DFT results

Formula; Symmetry; System; Theory; Remark; Result; experimental value
FeNi₄; -; (100)-oriented slab, thickness ≈ 7 Å, indexed as {211} in the underlying cubic cell, Co substituted for the outermost Ni; DFT-PBEsol; -; "electronic density of states near the Fermi level (within about 0.2 eV) 1.383 states/eV per atom; near-EF spin polarization -75.21 %; highest spin magnetic moment among all atomic sites 2.681 μB"; -
Heusler Co2MnGa; Fm-3m; (110) surface, 8.0 Å film; vdW-DF-cx; -; work function Φ 4.6 eV; -
Cu3ZnAl2; Imma; (001) surface, 12.5 Å film; DFT-r2SCAN; -; work function Φ 4.7 eV; -
CdHgZnTe3; P3m1; -; DFT (LDA); doubtful: it includes the strain energy of another functional's geometry; heat of formation -0.3 eV atom⁻¹; -
FeCo2F6; P-31m; Al substituting for Co, 1 in 6; DFT-r2SCAN; -; "net magnetic moment of the simulation cell (spin only) 1.797 μB; highest spin magnetic moment among all atomic sites 3.599 μB"; -
Ti₂NbZn; I4/mmm; -; TM; -; "electronic density of states near the Fermi level (within about 0.2 eV) 1.059 states/eV per atom; average Fermi velocity 2.763 10⁵ m/s"; -
EuIn4; -; (110) film, about 9 Å thick, with Mg for the outermost In; DFT-PBEsol; -; "mean nearest-neighbor separation 2.971 Å; vertical distance between the top and bottom atoms 7.480 Å; nearest-neighbor distance between a substituted site and the rest of the film 2.893 Å"; -
TaMo3; P4/mmm; Pb substituting for Mo (site 1 of 4), 1 in 24; DFT-r2SCAN; -; "lattice constant a 3.192 Å; c-axis lattice parameter 12.87 Å; mean dopant-site bond length (CN = 8) 2.865 Å; volumetric strain based on volume per atom 1.473 %"; -
2H-ScCuO₂; -; -; DFT-PBEsol; -; "calculated largest energy gap near the Fermi level 2.340 eV; calculated energy separation between the highest filled and lowest empty states 2.340 eV"; ScCuO2 (phase not stated): optical gap = 3.3 eV
Zr₄GaSi; I422; V_Zr× defect, 24 atoms per supercell, pure elements as reference; DFT-HSE06; doubtful: it includes the strain energy of another functional's geometry; ΔEf 4.3 eV; -
BaHg₂AlGe; C2; -; PET-OMat-S (machine-learned potential); -; cell volume per atom 26 Å³ per atom; -
fcc iron; Fm-3m; Ag_Fe defect, on 1 of 27 sublattice sites; WC; -; "electronic density of states near the Fermi level (within about 0.4 eV) 1.263 states/eV per atom; near-EF spin polarization -51.40 %; net magnetic moment of the simulation cell (spin only) 67.89 μB; highest spin magnetic moment among all atomic sites 2.659 μB"; -
Zr₄VC₂N₃; Imm2; v_Zr× defect (site 3 of 4), 30 atoms per supercell, pure elements as reference; PET-OMat-S (machine-learned potential); -; ΔEf 4.3 eV; -
TeSeO₄; Pmc2₁; -; evGW@r2SCAN; -; median optical excitation energy 9.034 eV; -
Y₆Rh₅Pd(010) slab; Cmmm; 14.4 Å slab; DFT-r2SCAN; -; "mean nearest-neighbor separation 2.896 Å; distance between the top and bottom atomic planes of the slab 12.30 Å; shortest interatomic distance d_min 2.777 Å"; -
AsSeCl; P2₁/m; 2D sheet, 2L; HSEsol; -; calculated band gap Eg 1.6 eV; -
MgZrPd; P31m; neutral Mg vacancy, 27-atom cell, from the pure elements; DFT-HSE06; doubtful: it includes the strain energy of another functional's geometry; ΔEf 0.1 eV; -
TaMo3S6Se2; P-6m2; P substituting for S (site 3 of 3), 1 in 18; GFN1-xTB (tight binding); doubtful: it relaxed to a cell whose proportions differ from the given one's by over 8%; electronic density of states near the Fermi level (within about 0.4 eV) 0.460 states/eV per atom; -
Sr₂Pd; Pnma; -; DFT-r2SCAN; -; cell volume per atom 33 Å³ per atom; -
ordered Mg₀.₂Cd₀.₈Te(11-20) slab; R3m; 6.9 Å slab; SG4; -; ionization potential 5.2 eV; -
YbAgGe; P-62m; -; TM; 4f levels left out; calculated band gap Eg 0.0 eV; band gap = 0 eV (ZrNiAl type, a metal, no gap)
chalcopyrite zinc germanium phosphide; -; Se_Ge defect, x_Se = 10%; DFT-r2SCAN; -; "calculated largest energy gap near the Fermi level 0.793 eV; calculated energy separation between the highest filled and lowest empty states 0.793 eV"; undoped ZnGeP2 (I-42d): band gap = 2.2 eV
BaMoWO6; P312; -; PBEsol+DMFT; -; "largest long-lived d-shell local moment in the paramagnetic state 1.706 μB; largest instantaneous d-shell moment m_inst 2.108 μB"; -
Y₂MnS₄; Cmc2₁; As_S defect (site 4 of 4), on 1 of 16 sublattice sites; PBEsol+DMFT; not the ground state; "largest long-lived d-shell local moment in the paramagnetic state 4.780 μB; largest instantaneous d-shell moment m_inst 4.803 μB"; -
orthorhombic vanadium pentoxide(100) slab; Pmmn; 7.1 Å slab; DFT (LDA); -; ionization potential 7.9 eV; -
molybdenum dioxide (MoO₂); -; (110)-oriented slab, ≈10-Å-thick layer; optB88-vdW; -; electronic density of states near the Fermi level (within about 0.2 eV) 0.436 states/eV per atom; -
monoclinic V₆C₅; C2/m; -; DFT-HSE06; -; electronic density of states near the Fermi level (within about 0.4 eV) 0.355 states/eV per atom; -
Pt₂CoNi₃Cu₂Ru₈; I4mm; -; DFT-PBEsol; -; total magnetic moment per atom 0.1 μ_B/atom; -
RbNaCdO2; C2/c; -; DFT-PBEsol; -; heat of formation -1.2 eV atom⁻¹; -
aluminum monoxycarbide (Al₂CO); I-42d; -; SevenNet-l3i5+D3(BJ) (machine-learned potential); -; "stiffness matrix element C44 93.25 GPa; VRH Poisson's ratio 0.325"; -
Zn₃Se₂Te(100) slab; I-4m2; 6.1 Å slab; DFT-HSE06; -; conduction band minimum below the vacuum level 3.4 eV; -
2H-barium nickelate(11-20) slab; P6₃/mmc; 5.6 Å slab; DFT-HSE06; -; calculated direct band gap 3.333 eV; -